According to PBEsol, the band of the twist of GeH2 bonded to Ge and Si (one mode per cell) at the reacting site after the step Ge2H6(g) → Ge2H5* + H* (at neighbouring atoms of two dimers in one row (bare Si and bare Si)) on clean Si(001)-2×1 (2.4 nm² cell) (remark: the product may have lower forms) has an ω_harm of 585 1/cm.
According to ωB97M-V//ωB97X-D3(BJ), gaseous Sb(SiMe3)3 (name: tris(trimethylsilyl)antimony) (remark: not checked against measurements) has a VIE of 7.44 eV and an adiabatic IP of 6.66 eV.
At the r2SCAN+rVV10 level, a 4-atom Al cluster on α-cristobalite SiO2(101) with 4.9 single silanols per nm² (lowest form found, unreacted with the surface) (remark: this method missed its lab check; rests on an intact structure that is metastable against reacting with the surface) shows an energy per atom to break the cluster up completely into isolated adatoms on the surface of 1.20 eV, an energy per atom relative to the bulk metal of 1.82 eV, a cluster binding energy per atom with respect to atoms in vacuum (> 0 if bound) of 1.92 eV and a reaction energy for dissociation into adsorbed fragments of 2 and 2 atoms of 2.57 eV.
At the harmonic transition-state theory on optB88-vdW//rev-vdW-DF2 level, the reaction Al(N(CH3)2)(acac)* → Al(acac)* + N(CH3)2* on Al-terminated θ-CuAl2(001) (acac: acetylacetonate) (remark: the same calculation in rev-vdW-DF2 missed its lab check on barriers; the surface itself rearranges) shows a log10 kb (s⁻¹ per site, unit coverages) at 300 °C of 8.1.
At the ωB97M-V//ωB97X-D3(BJ) level, gaseous Ge(OMe)4 (name: tetramethoxygermane) shows an O 2p contribution to the orbital occupied by the extra electron at the optimized anion geometry of 34 %, a Ge 4p contribution to the orbital occupied by the extra electron at the optimized anion geometry of 26 %, a Ge 4s contribution to the orbital occupied by the extra electron at the optimized anion geometry of 25 %, a C 2p contribution to the orbital occupied by the extra electron at the optimized anion geometry of 5 % and an rms radius of the added electron's orbital at the anion equilibrium geometry of 1.9 angstrom.
According to r²SCAN, an O atom (bonded to 1 In and 2 Ga at 1.83 to 2.19 Å) in amorphous InGaZnO4 with a low mass density of 4.75 g cm⁻³ (quenched structure 4, no defects) (remark: such values missed their lab check; a learned potential made the glass) has a ¹⁷O quadrupolar coupling constant C_Q of -5.38 MHz and an asymmetry ηQ of the quadrupole coupling tensor of 0.74.
According to r2SCAN+rVV10, the reaction GeH3SiH3(g) + H* → GeH3* + SiH4(g) (exchange with a surface group; the molecule's Ge atom gives one of its own H atoms to the leaving group, and takes the surface's) at a surface Ge atom next to Ge on H-terminated Si(001)-(2×1) (in-plane supercell area of 2.36 nm²) has a length of the new Ge-Ge bond in the product of 2.42 Å and a length of the new germanium–hydrogen bond in the reaction product of 1.53 angstrom.
At the HSE06 ΔSCF on r2SCAN geometries level, an O atom (neighbours Zn at 1.95 Å (which has 5 O), Zn at 1.96 Å (4 O), Zn at 1.97 Å (5 O), Zn at 1.97 Å (4 O)) in amorphous In-Zn oxide (In:Zn = 1:3) (defect-free, quenched sample 2) (remark: not checked against measurements; a learned potential made the glass) shows an oxygen 1s core-level binding energy minus its mean value in the film without defects of 0.11 eV.